Formula, System, Functional, Remark, "Eth (thermochemical, 0 K) [eV]"
the gas-phase dissociative ionization e⁻ + SeH(NiPr2) → Se(NiPr2) + H⁺ + 2 e⁻, -, PBE0-D3(BJ)//ωB97X-D3(BJ), not checked against measurements, 16.14
the gas-phase dissociative ionization e⁻ + CoCp(CO)(NCMe) → Co(CO)(NCMe) + Cp⁺ + 2 e⁻, NCMe: acetonitrile, ωB97M-V//ωB97X-D3(BJ), not checked against measurements; a ground state's spin is unsure, 11.02